{"compound": "rhombohedral CaNiLiGa", "space_group": "R3m", "method": "HSE06", "bulk modulus B [GPa]": 47}
{"compound": "ZnInGaSe3Te", "space_group": "P1", "method": "SevenNet-l3i5 (machine-learned potential)", "bulk modulus B [GPa]": 30}
{"compound": "L12 ZrIr₃", "space_group": "Pm3̄m", "method": "PET-OMAD-S (machine-learned potential)", "bulk modulus B [GPa]": 263}
{"compound": "trigonal TlMgScCl₆", "space_group": "P312", "method": "HSE06", "bulk modulus B [GPa]": 18}